Computed values

Sr4GaBi [C2/c], (001) surface, 12.3 Å film / HSE06 / calculated smallest direct gap: 0.280 eV